First-principles data

Task: estimate the DFT-r2SCAN result for cubic CdTe [#216] (compressive loading in the [111] direction, uniaxial stress state).
Answer: compressive load per unit instantaneous area at 24% axial shortening 9.25 GPa

Q: What does RPBE give for TaAl3 [I4/mmm] (D022 structure, in compression along [110], other stresses relaxed) (remark: past the first instability in r2SCAN)?
A: The compressive load per unit instantaneous area at 26% axial shortening is 245.0 GPa, the compressive load per unit instantaneous area at 28% axial shortening is 289.4 GPa and the compressive load per unit instantaneous area at 30% axial shortening is 338.7 GPa.

Task: estimate the DFT-r2SCAN result for rhombohedral GeTe [#160] (polar rhombohedral structure, in compression along [2-1-10], other stresses relaxed).
Answer: compressive load per unit instantaneous area at 0.8% axial shortening 0.53 GPa, compressive load per unit instantaneous area at 2% axial shortening 1.27 GPa, compressive load per unit instantaneous area at 4% axial shortening 2.37 GPa, compressive load per unit instantaneous area at 6% axial shortening 3.15 GPa, compressive load per unit instantaneous area at 8% axial shortening 4.28 GPa and compressive load per unit instantaneous area at 10% axial shortening 5.64 GPa

Task: estimate the DFT-PBEsol result for hexagonal ZnO [#186] (hexagonal wurtzite, compressive loading parallel to [2-1-10], cell otherwise free to deform).
Answer: compressive load per unit instantaneous area at 12% axial shortening 16.7 GPa